DFT results

At the r2SCAN+rVV10 level, Ba2 Bi2 La2 Sb1 [R-3m, no. 166] shows a ρ of 5.92 g/cc, an energy relative to competing phases of 134 meV per atom and a cohesive energy (E_coh) of 4.12 eV per atom. According to G0W0@r2SCAN (with r2SCAN's spin-orbit coupling added), zinc-blende GaP [F-43m] has a calculated G0W0+SOC direct band gap of 2.94 eV and a calculated E_g,dir − E_g (G0W0+SOC) of 0.56 eV.